Computed values

Formula; Space group; System; Functional; Remark; Result; measured
chromium(III) oxychloride (CrOCl); Pmmn, no. 59; -; r²SCAN; -; calculated bandgap energy 1.57 eV; band gap 2.8 eV
BaSc4Te6; P2/m; -; r²SCAN; -; net magnetization 0.00 Bohr magnetons per atom; -
K14Zn3As6O; R-3; (3-1-21) surface; r²SCAN+rVV10; may be polar; specific surface energy 0.27 J/m^2; -
Cu2HgSiS4; Pmn21; -; r²SCAN; -; optical dielectric constant calculated with r2SCAN 8.07; -
Tm8C3S6; P-31m, no. 162; (2-1-12) surface plane, against: TiO2; band alignment in G0W0 (on r²SCAN's bands); 4f levels left out; "one-shot GW hole barrier ΔEv from TiO2 (rutile) -3.46 eV; G_0W_0 min(CBO, VBO) vs. rutile TiO2 -3.46 eV"; -
RbTaNb2O8; Cmcm, no. 63; -; r²SCAN+rVV10; -; "modulus of rigidity (G) 18 GPa; Young modulus 49 GPa"; -
calcium pyroarsenate (Ca2As2O7); Pnma, no. 62; -; r²SCAN; -; compression modulus 66 GPa; -
Sc3AlO6; R-3, no. 148; vacant O site (Va_O); r²SCAN, against HSE06's band edges; -; "thermal ionisation energy of the V_O donor to the conduction band 2.04 eV; distance of the deepest charge transition level from the closer band edge 2.80 eV"; -
DyInS2; R-3m, no. 166; -; r²SCAN+rVV10; 4f moments left out; net magnetization 0.00 Bohr magnetons per atom; -
In2Si2O7; C2/m; -; r²SCAN+rVV10; -; "crystal density 5.05 g/cm³; energy relative to competing phases -27 meV per atom; cohesion energy 5.73 eV atom⁻¹"; density 5112 kg/m³
Sc5Pt26Te10; P2/m, no. 10; -; r²SCAN; -; "crystal density 11.93 g/cm³; energy relative to competing phases 44 meV per atom; cohesion energy 5.35 eV atom⁻¹; total DOS at the Fermi energy 0.41 per eV per atom"; -
Ba26TmO26N; Fm-3m, no. 225; -; GGA-PBEsol; 4f moments left out; net magnetization 0.00 Bohr magnetons per atom; -
Zn3BeTe4; Cmcm, no. 63; -; r²SCAN+rVV10; -; net magnetization 0.00 Bohr magnetons per atom; -
zinc tin nitride (ZnSnN2); Pmc2_1, no. 26; -; r²SCAN+rVV10; -; "crystal density 6.59 g/cm³; energy relative to competing phases -103 meV per atom; cohesion energy 3.81 eV atom⁻¹"; -
TiNi3Al2; P-3m1, no. 164; -; r²SCAN; -; "modulus of rigidity (G) 82 GPa; Young modulus 213 GPa"; -
C11b NbSi2; I4/mmm; (110) surface; r²SCAN; -; specific surface energy 1.96 J/m^2; -
NbMoNi3Si; R3m; -; r²SCAN; -; "crystal density 8.74 g/cm³; energy relative to competing phases 35 meV per atom; cohesion energy 5.54 eV atom⁻¹; total DOS at the Fermi energy 0.88 per eV per atom"; -
Na3LiBa4Te4F4; P-42m, no. 111; -; r²SCAN+rVV10; -; compression modulus 37 GPa; -
In2Zr9N9; I4/mmm, no. 139; -; r²SCAN; -; V/N 13.8 Å3/atom; -
Ta7S; P4/nmm, no. 129; -; r²SCAN+D4; -; "modulus of rigidity (G) 65 GPa; Young modulus 165 GPa"; -
TaTe2; C2/m; -; rev-vdW-DF2; -; net magnetization 0.00 Bohr magnetons per atom; -
AsTeSe; C2/m, no. 12; (20-1) surface plane; r²SCAN; on (20−1), next to Se and Te; "kinetic barrier to dissociative adsorption of H2 gas with the r2SCAN meta-GGA 1.13 eV; adsorption energy ΔE_ads of H2 dissociated into neighboring fragments, calculated with r2SCAN 0.75 eV; transition-state (TS) energy for H2 splitting at the r2SCAN level 1.13 eV"; -
Sr3Zn2Sn2; Immm, no. 71; (001) surface plane; RPBE; -; RPBE-calculated nitrogen adsorption energy ΔE_N* 0.87 eV; -
TiAl2Ge; I4/mmm, no. 139; -; r²SCAN; -; V/N 15.5 Å3/atom; -
CsNa2Ba2H5Cl2; I4/mmm, no. 139; -; HSE; -; calculated bandgap energy 4.37 eV; -
Zn4GaAlAs2Se4; P2; carriers: holes; HSE; -; "smallest principal hole effective mass (HSE06) 0.54 m₀; maximum effective mass of holes over all directions with the HSE06 hybrid functional 0.81 m₀; assured HSE06 hole DOS effective mass 0.66 m₀; HSE06 hole complexity factor 1.0; assured hole Fermi surface complexity factor (HSE06) 1.0; HSE06 minimum direct VB1–VB2 splitting near the VBM 0.03 eV"; -
Pt6Al3Ge2Si; P2_1, no. 4; (100) surface plane; GGA-PBEsol; -; E_vac − EF 4.71 eV; -
Ru7RhSi8; Pm-3m, no. 221; -; r²SCAN; -; compression modulus 274 GPa; -
CaSb2O6; P63/mcm; (0001) surface, another cut; r²SCAN; may be polar; specific surface energy 2.15 J/m^2; -
CoPdPt2; P4/mmm; (111) surface; RPBE; on (111), next to Co and Pt; "dissociation barrier of adsorbed O2 (RPBE) 0.10 eV; DFT-RPBE transition state energy for dissociative chemisorption of O2 -0.55 eV"; -
HfV10O27; P1, no. 1; -; HSE; -; "calculated direct gap Eg^dir 2.11 eV; crystal density 2.42 g/cm³; energy relative to competing phases 41 meV per atom"; -
AgInGeS4; Pnma, no. 62; -; r²SCAN; -; net magnetization 0.00 Bohr magnetons per atom; -